* Cu₂CdGeTe₂S₂ (space group C2): DFT-r2SCAN mass density 5.50 g/cm³, energy relative to competing phases 42 meV/atom, cohesive energy (E_coh) 3.24 eV/atom
* Mg₄ZnSe₅ (space group R3m): DFT-r2SCAN mass density 3.62 g/cm³, energy relative to competing phases 14 meV/atom, cohesive energy (E_coh) 3.43 eV/atom
* U₅O₄S₅ (space group I4/mmm): DFT-r2SCAN mass density 9.02 g/cm³, energy relative to competing phases -19 meV/atom, cohesive energy (E_coh) 6.52 eV/atom, electronic density of states at the Fermi level N(E_F) 0.66 per eV per atom
* alpha-KErW₂O₈: DFT-r2SCAN mass density 7.51 g/cm³, energy relative to competing phases -43 meV/atom
* ScNi₂Ge₃ (space group I4/mmm): DFT-r2SCAN mass density 6.26 g/cm³, energy relative to competing phases 191 meV/atom, cohesive energy (E_coh) 4.50 eV/atom, electronic density of states at the Fermi level N(E_F) 0.67 per eV per atom
* SrV₈O₁₈ (space group P2/c): r²SCAN+U mass density 3.85 g/cm³, energy relative to competing phases 72 meV/atom
* MgCu₄In (space group F4̄3m): DFT-r2SCAN mass density 7.66 g/cm³, energy relative to competing phases -22 meV/atom, cohesive energy (E_coh) 3.40 eV/atom, electronic density of states at the Fermi level N(E_F) 0.43 per eV per atom
* Al₇HfTa₁₆O₄₈ (space group Fmmm): DFT-r2SCAN mass density 8.54 g/cm³, energy relative to competing phases 48 meV/atom, cohesive energy (E_coh) 7.17 eV/atom